Simulation summary

Calculations on an N atom (bonded to 3 H, and to Ga of the surface; donating an H bond to N) of intact adsorbed NH3 on clean (10-10) surface of GaN (coverage 1.01 per nm²) with r2SCAN on r2SCAN+rVV10 geometries yield a ground-state q_Bader(N) of -1.28 e, a Bader charge of N with the core hole (hole charge included) of -1.32 e and a Bader electron gain ΔN of the adsorbate in response to core ionization (overestimates the transferred charge) of 0.28.
Calculations on a surface N atom (bonded to 2 Si, and to Mg of the adsorbate; 0.3 Å below the adsorbate-free surface's top heavy atom; one of 2 alike) beside reacted MgCp2 (split into C5H5Mg (on N and Si) and C5H5 (on Si)) on clean β-Si3N4(0001) slab (coverage 0.67 per nm²) with r2SCAN on r2SCAN+rVV10 geometries (remark: the surface is metastable, as it has a lower form; other products may be lower) yield a ground-state q_Bader(N) of -2.25 e, a Bader charge of N with the core hole (hole charge included) of -1.68 e and a range of initial-state N 1s core-level shifts among like atoms (max − min) of 0.25 eV.
Calculations on substitutional Zr on the Al site adjacent to a N interstitial in wurtzite AlN (charge -2, atom: N with 5 Al at 1.94 to 2.05 Å, 1 Zr at 2.12 Å and 3 N at 2.28 to 2.31 Å, part of the defect) with r2SCAN meta-GGA yield a N Bader charge q (ground state) of -2.24 e and a change in N Bader charge relative to the perfect crystal of 0.16 e.